Calculated properties

Q: What does r2SCAN+rVV10//rev-vdW-DF2 give for SiH4 on Si-terminated tetragonal MoSi2(112) in the presence of preadsorbed chlorine (8.1 × 10¹⁴ atoms/cm²) (periodic surface cell of 1.24 square nanometres) (remark: the same calculation in rev-vdW-DF2 missed its lab check on clean surfaces; the surface itself rearranges; the layer has a lower arrangement that the search missed; may include a further rebuilding of the surface)?
A: The Ead (negative = bound) is -0.25 eV and the change in E_ads with respect to the pristine surface (positive = less strongly bound) is -0.03 eV.

Task: estimate the r2SCAN+rVV10//rev-vdW-DF2 result for AlH2(acac)/Co(0001) (acac: acetylacetonate) (remark: the same calculation in rev-vdW-DF2 missed its lab check; some starts fell apart, so it may be short-lived).
Answer: Ead (negative = bound) -2.02 eV and formation energy relative to Al(s), CH4(g), H2O(g) and H2(g) 2.91 eV

Q: What does optB88-vdW//rev-vdW-DF2 give for CH3CH(CH3)OH adsorbed on the (0001) surface of Ru precovered with 3.1 Me-amd per nm² (1.59 nm² cell, Me-amd: N,N'-dimethylacetamidinate) (remark: the same calculation in rev-vdW-DF2 missed its lab check on clean surfaces)?
A: The Ead (negative = bound) is -0.53 eV.

Task: estimate the r2SCAN+rVV10 result for Ta(NtBu)(NEt2)3 adsorbed on fluorinated rutile TiO2(110), with 5.2 terminal F and 5.2 bridging F per nm² (coverage 0.65 per nm², intact) (remark: not checked against measurements; the gap nearly closes, so it's sensitive to the cell and method; depends on the slab's thickness; the surface is metastable, as it has a lower form).
Answer: energy of adsorption, negative when adsorption is favorable -2.05 eV

Task: estimate the RPBE//rev-vdW-DF2 result for AlCpI2 adsorbed on Al-terminated D023-ZrAl3(110) (remark: the same calculation in rev-vdW-DF2 missed its lab check; some starts fell apart, so it may be short-lived).
Answer: Ead (negative = bound) -1.09 eV and formation energy relative to Al(s), CH4(g), HI(g) and H2(g) 3.53 eV

Q: What does rev-vdW-DF2 give for Me3SiH/bare Pd(111) (molecular adsorption, coverage 0.95 nm⁻²) (remark: the same calculation in r2SCAN+rVV10 missed its lab check; at best metastable, as a reacted form is lower in r2SCAN+rVV10)?
A: The energy of adsorption, negative when adsorption is favorable is -0.56 eV.

Q: What does r2SCAN+rVV10//rev-vdW-DF2 give for Pt(CH2CHCH2)2 adsorbed on Si-terminated PtSi(011) (axes b < a < c) carrying 5.7 preadsorbed I per nm² (periodic surface cell of 1.58 square nanometres) (remark: the same calculation in rev-vdW-DF2 missed its lab check on clean surfaces; the surface itself rearranges; the layer rearranges into a higher form than its reference, and a lower one may exist; an adsorbed state may be short-lived)?
A: The Ead (negative = bound) is -0.83 eV and the change in E_ads with respect to the pristine surface (positive = less strongly bound) is 3.63 eV.

Task: estimate the RPBE//rev-vdW-DF2 result for Rh(MeCp)(chd) adsorbed on Rh(211) precovered with 1.7 (MeCp) per nm² (1.78 nm² cell, chd: 1,3-cyclohexadiene) (remark: the same calculation in rev-vdW-DF2 missed its lab check on clean surfaces; an adsorbed state may be short-lived; the layer has a lower arrangement that the search missed).
Answer: Ead (negative = bound) 0.43 eV

Task: estimate the r2SCAN+rVV10//rev-vdW-DF2 result for IrH(PF3)4* on PF3-precovered Ir(111), 1.9 PF3 nm⁻² (periodic surface cell of 1.61 square nanometres) (remark: the same calculation in rev-vdW-DF2 missed its lab check on clean surfaces; an adsorbed state may be short-lived; only a state on top of the layer, and a chemisorbed one may have been missed).
Answer: Ead (negative = bound) -1.07 eV

Q: What does HSE06-D3//r2SCAN+rVV10 give for WF6 on non-hydrogen-terminated diamond(100)(2×1) with symmetric dimer rows (molecular adsorption, coverage 0.99 nm⁻²) (remark: the same calculation in r2SCAN+rVV10 missed its lab check; at best metastable, as a reacted form is lower in r2SCAN+rVV10)?
A: The energy of adsorption, negative when adsorption is favorable is -0.37 eV.

Q: What does RPBE//rev-vdW-DF2 give for CH3CH2I adsorbed on Mo(110) precovered with 1.7 C6H6 per nm² (1.75 nm² cell) (remark: the same calculation in rev-vdW-DF2 missed its lab check on clean surfaces)?
A: The Ead (negative = bound) is -0.23 eV.

Task: estimate the HSE06-D3//r2SCAN+rVV10 result for ZnEt2 adsorbed on fluorinated α-Al2O3(1-102), with 8.2 terminal F and 8.2 bridging F per nm² (molecular adsorption, coverage 0.82 nm⁻²) (remark: not checked against measurements; the surface is metastable, as it has a lower form; at best metastable, as a reacted form is lower in r2SCAN+rVV10).
Answer: energy of adsorption, negative when adsorption is favorable -0.50 eV

Task: estimate the rev-vdW-DF2 result for HCl on Si-terminated tetragonal WSi2(112) in the presence of preadsorbed chlorine (8.0 × 10¹⁴ atoms/cm²) (periodic surface cell of 1.24 square nanometres) (remark: this method missed its lab check on clean surfaces; the surface itself rearranges; the layer rearranges into a lower form than its reference; the layer has a lower arrangement that the search missed; may include a further rebuilding of the surface).
Answer: Ead (negative = bound) -0.23 eV and change in E_ads with respect to the pristine surface (positive = less strongly bound) 0.04 eV

Task: estimate the RPBE//rev-vdW-DF2 result for Ti(CH3)Cl3(ads) on Ti5Si3(0001) with Si/Ti termination (remark: the same calculation in rev-vdW-DF2 missed its lab check; the program warned about an electronic state; some starts fell apart, so it may be short-lived).
Answer: Ead (negative = bound) -1.39 eV and formation energy relative to Ti(s), CH4(g), HCl(g) and H2(g) -4.21 eV

Q: What does ωB97M-V//r2SCAN+rVV10 give for ZrCp(NMe2)3 adsorbed on amorphous HfO2 with 6.7 F per nm² (molecular adsorption, coverage 0.84 nm⁻²) (remark: not checked against measurements; one small patch, and a learned potential made the glass; the surface is metastable, as it has a lower form)?
A: The energy of adsorption, negative when adsorption is favorable is -2.70 eV.

Task: estimate the optB88-vdW//rev-vdW-DF2 result for SiH2Cl2 adsorbed on Si-terminated Mo3Si(110) precovered with 14.8 F per nm² (1.35 nm² cell) (remark: the same calculation in rev-vdW-DF2 missed its lab check on clean surfaces; the surface itself rearranges; the layer rearranges into a lower form than its reference; it may split as it lands; may include a further rebuilding of the surface).
Answer: Ead (negative = bound) -0.46 eV